DFT-r2SCAN predicts that substitutional Zr on the Si sublattice paired with a single Si vacancy in zirconium monosilicide (ZrSi) in Cmcm (remark: not checked against measurements; a lower path may exist) has a migration volume (along b) of 13.9 Å³, a Vineyard attempt frequency (along b) of 12 THz and a magnitude of the saddle's imaginary frequency (along b) of 3.0 THz.
DFT-r2SCAN predicts that Ni on Si's site paired with one Si vacancy in Ni2Si in Pnma (remark: not checked against measurements; a lower path may exist; uses lower magnetic states in which it wasn't relaxed) has a migration volume (along c) of 7.1 Å³, a Vineyard attempt frequency (along c) of 5.7 THz and a magnitude of the saddle's imaginary frequency (along c) of 5.6 THz.
DFT-r2SCAN predicts that an Al interstitial in intermetallic Al6Re in Cmcm (remark: not checked against measurements) has a migration volume (along a) of 3.4 Å³, a Vineyard attempt frequency (along a) of 0.34 THz and a magnitude of the saddle's imaginary frequency (along a) of 1.7 THz.
DFT-r2SCAN predicts that interstitial Al in AuAl in P21/m (cell with β = 92°) (remark: not checked against measurements; a lower path may exist) has a migration volume (across (001)) of 8.0 Å³, a Vineyard attempt frequency (across (001)) of 0.25 THz and a magnitude of the saddle's imaginary frequency (across (001)) of 1.0 THz.
DFT-r2SCAN predicts that a vacant Y site in yttrium monosilicide (YSi) in Cmcm (remark: not checked against measurements) has a migration volume (along a) of 5.3 Å³, a Vineyard attempt frequency (along a) of 16 THz and a magnitude of the saddle's imaginary frequency (along a) of 2.7 THz.
DFT-r2SCAN gives a vacant Si site in vanadium disilicide (VSi2) in P6222 (remark: not checked against measurements) a migration volume (in the basal plane) of 2.1 Å³, a Vineyard attempt frequency (in the basal plane) of 5.1 THz and a magnitude of the saddle's imaginary frequency (in the basal plane) of 2.9 THz.
DFT-r2SCAN gives Al on Ti's site paired with one Ti vacancy in Al2Ti in Cmmm (with the a axis shorter than b) (remark: not checked against measurements; may not be converged with the cell's size; uses lower magnetic states in which it wasn't relaxed) a migration volume (along b) of 3.9 Å³, a Vineyard attempt frequency (along b) of 58 THz and a magnitude of the saddle's imaginary frequency (along b) of 4.0 THz.
DFT-r2SCAN predicts that Ru divacancy in Ru in P63/mmc (remark: not checked against measurements) has a migration volume (in the basal plane) of 0.1 Å³, a Vineyard attempt frequency (in the basal plane) of 14 THz and a magnitude of the saddle's imaginary frequency (in the basal plane) of 2.2 THz.
DFT-r2SCAN gives substitutional Si on the Rh sublattice paired with a single Rh vacancy in rhodium silicide (RhSi) in Pnma (remark: not checked against measurements; a lower path may exist) a migration volume (along a) of 5.8 Å³, a Vineyard attempt frequency (along a) of 40 THz and a magnitude of the saddle's imaginary frequency (along a) of 2.8 THz.
DFT-r2SCAN gives Si on Ti's site paired with one Ti vacancy in TiSi in Pnma (remark: not checked against measurements; its lowest form is 2 × Ti vacancy plus Si interstitial; a lower path may exist; uses lower magnetic states in which it wasn't relaxed) a migration volume (along b) of 2.7 Å³, a Vineyard attempt frequency (along b) of 28 THz and a magnitude of the saddle's imaginary frequency (along b) of 3.0 THz.
DFT-r2SCAN predicts that substitutional Zr on the Al sublattice paired with a single Al vacancy in intermetallic ZrAl in Cmcm (remark: not checked against measurements; uses lower magnetic states in which it wasn't relaxed) has a migration volume (along a) of 5.1 Å³, a Vineyard attempt frequency (along a) of 9.3 THz and a magnitude of the saddle's imaginary frequency (along a) of 3.9 THz.
DFT-r2SCAN predicts that a Si interstitial in rhodium silicide (Rh2Si) in Pnma (remark: not checked against measurements) has a migration volume (along c) of 0.3 Å³, a Vineyard attempt frequency (along c) of 11 THz and a magnitude of the saddle's imaginary frequency (along c) of 2.1 THz.
DFT-r2SCAN predicts that a vacant Al site in intermetallic Al2Y in Fd-3m (remark: not checked against measurements) has a migration volume of 3.0 Å³, a Vineyard attempt frequency of 7.7 THz and a magnitude of the saddle's imaginary frequency of 4.3 THz.
DFT-r2SCAN predicts that substitutional Al on the Cu sublattice paired with a single Cu vacancy in intermetallic Cu2Al3 in P-3m1 (remark: not checked against measurements; a lower path may exist) has a migration volume (in the basal plane) of 4.2 Å³, a Vineyard attempt frequency (in the basal plane) of 5.2 THz and a magnitude of the saddle's imaginary frequency (in the basal plane) of 1.9 THz.
DFT-r2SCAN gives Mo on Si's site paired with one Si vacancy in Mo3Si in Pm-3n (remark: not checked against measurements) a migration volume of 5.5 Å³, a Vineyard attempt frequency of 230 THz and a magnitude of the saddle's imaginary frequency of 2.2 THz.
DFT-r2SCAN predicts that Co vacancy in CoSi in P213 (remark: not checked against measurements) has a migration volume of 5.8 Å³, a Vineyard attempt frequency of 28 THz and a magnitude of the saddle's imaginary frequency of 4.5 THz.